Computed values

With PBEsol, we obtain for a tetragonal Rh3Mn2Mg(101) slab (P4/mmm) (film thickness 11.4 Å) a density of states N(E) averaged over approximately EF ± 0.2 eV of 0.858 states/eV per atom, a spin polarization near EF of 53.34 % and a largest local spin magnetic moment μ_spin of 3.925 μB.
Calculations on orthorhombic In3NP2 (Imm2) with r2SCAN yield a lattice constant a of 3.954 Å, a lattice parameter b of 11.96 Å, a c lattice constant of 5.557 Å, a density ρ of 5.316 g/cm^3, an average distance from each atom to its closest neighbor of 2.306 Å and a closest atom–atom distance of 2.174 Å.
With WC, we obtain for a freestanding sheet of Zr2SeTe3 an E_vac − E_CBM of 4.97 eV.
Calculations on Ca substituting for Ba in 2H-BaNiO3 (P63/mmc) (1 in 6) with BEEF-vdW (remark: doubtful: it includes the strain energy of another functional's geometry) yield an energy of substitution of 0.81 eV.
With PBEsol, we obtain for trigonal CoWGe (P31m) a density of states N(E) averaged over approximately EF ± 0.4 eV of 1.029 states/eV per atom, a spin polarization near EF of -10.28 % and a largest local spin magnetic moment μ_spin of 0.552 μB.
With PBEsol, we obtain for a monoclinic Cu5Pt7(010) slab (C2/m) (film thickness 12.1 Å) a surface energy σ of 2.31 J/m^2.
With r2SCAN, we obtain for neutral Ni on the Pt site (site 1 of 3) in orthorhombic Cu6NiPt5 (Immm) (36-site supercell) a mean outward relaxation of the nearest neighbours around the defect of -0.049 Å and a largest displacement of a host atom of 0.076 Å.
With r2SCAN, we obtain for monoclinic K4CsH5 (C2/m) an average volume per atom of 24.6 Å³/atom.
Calculations on the (101) surface of La4YAu5 (P4/mmm) (14.4 Å film) with PBEsol yield a work function Φ of 3.34 eV.
With PET-OMAD-S (machine-learned potential), we obtain for orthorhombic InTa2Se2S2 (Imm2) an average volume per atom of 21.9 Å³/atom.
Calculations on Pd substituting for Au (next to 2 Au and 10 Cu) in Au3Cu13 (Amm2) (1 in 6) with r2SCAN yield an energy of substitution of -0.35 eV.
With DD-r2SCANH, we obtain for orthorhombic ZnMgSiO4 (Pmc21) a calculated width of the largest electronic gap close to EF of 7.093 eV and a calculated occupied-unoccupied gap of 7.093 eV.
With rev-vdW-DF2, we obtain for a monoclinic RuLa2Ca(100) slab (C2/m) (film thickness 6.3 Å) a density of states N(E) averaged over approximately EF ± 0.2 eV of 0.764 states/eV per atom.
With r2SCAN, we obtain for a cubic Fe2CrV(110) slab (F-43m) (film thickness 8.0 Å) (remark: doubtful: it includes the strain energy of another functional's geometry) a surface energy σ of 2.77 J/m^2.
Calculations on a freestanding sheet of rhombohedral Y2CBr2 (R-3m) (3 layers thick) with LDA (VWN) yield a CBM effective mass of 0.32 m_e.
With LDA, we obtain for a neutral Mg interstitial in MgIn7 (Fm-3m) (32-atom cell, Mg-rich) (remark: doubtful: it includes the strain energy of another functional's geometry) an E_f of 0.31 eV.
With r2SCAN, we obtain for a Cl atom occupying a B lattice site in trigonal Pt2SrB (P3212) (on 1 of 9 sublattice sites) a density of states N(E) averaged over approximately EF ± 0.4 eV of 0.300 states/eV per atom.
With BEEF-vdW, we obtain for orthorhombic Co2MoTi3Si3 (Amm2) an E_form of -0.71 eV per atom.
Calculations on monoclinic W2Y5S12 (C2/m) with LDA (remark: doubtful: a missing or small moment may come from starting with too little spin, or none) yield a density of states N(E) averaged over approximately EF ± 0.4 eV of 0.276 states/eV per atom.
Calculations on a tetragonal PdRb2Br4Cl2(101) slab (I4/mmm) (film thickness 17.6 Å) with sX-LDA yield a calculated band gap Eg of 1.23 eV.
Calculations on a Se atom occupying a Br lattice site in tetragonal Ba2HFBr2 (P-4m2) (on 1 of 8 sublattice sites) with PBEsol yield a total spin moment ms of the cell of 1 μB and a largest local spin magnetic moment μ_spin of 0.254 μB.
Calculations on an orthorhombic VZnO3(100) slab (Pnma) (film thickness 10.2 Å) with r2SCAN yield a surface energy σ of 0.88 J/m^2.
With PBEsol, we obtain for a Ti atom occupying a Hf lattice site in cubic Pd3Hf (Pm-3m) (on 1 of 8 sublattice sites) (remark: doubtful) an energy of substitution of 0.79 eV.
Calculations on orthorhombic PdRb2F3Br (Amm2) with SevenNet-0 (machine-learned potential) yield an average volume per atom of 24.5 Å³/atom.
With PBEsol, we obtain for a Ca atom occupying a Mg lattice site (site 2 of 3) in monoclinic Y2Mg9Sr (C2/m) (on 1 of 27 sublattice sites) a density of states N(E) averaged over approximately EF ± 0.4 eV of 0.860 states/eV per atom.
Calculations on the (10-10) surface of MnHfF6 (R-3) (6.7 Å film) with PBEsol yield a magnetic moment of 0.62 μB/atom.
With r2SCAN, we obtain for a Pt atom occupying a Cu lattice site in hexagonal Zn3Cu2Y (P6/mmm) (on 1 of 12 sublattice sites) a lattice constant a of 5.125 Å, a c lattice constant of 4.160 Å, a doped-site bond distance d_avg, averaged over the 6 nearest neighbours of 2.594 Å and a change in cell volume per atom of 0.902 %.
Calculations on orthorhombic Ag4Pd10NbTa (Cmmm) with MGGAC yield a density of states N(E) averaged over approximately EF ± 0.4 eV of 0.434 states/eV per atom.
Calculations on monoclinic Ag3K2RbC6 (C2/m) with HSE06 (remark: doubtful: it includes the strain energy of another functional's geometry) yield an energy of mixing ΔE_mix (reference states: KAgC2 and RbAgC2, both in space group P4/mmm) of 2.715 meV/atom.
Calculations on a neutral native Pt interstitial in trigonal Al6CuPt3 (P3m1) (40-site supercell) with HISS yield a density of states N(E) averaged over approximately EF ± 0.4 eV of 0.146 states/eV per atom.
Calculations on a Mg atom occupying a Pb lattice site in rock salt PbTe (Fm-3m) (on 1 of 16 sublattice sites) with r2SCAN yield a lattice constant a of 6.506 Å, a doped-site bond distance d_avg, averaged over the 6 nearest neighbours of 3.105 Å and a change in cell volume per atom of -1.354 %.
With HSE06, we obtain for S substituting for F in AuAgF6 (P312) (1 in 18) a calculated width of the largest electronic gap close to EF of 1.722 eV, a calculated occupied-unoccupied gap of 1.722 eV, a total spin moment ms of the cell of 1 μB and a largest local spin magnetic moment μ_spin of 0.680 μB.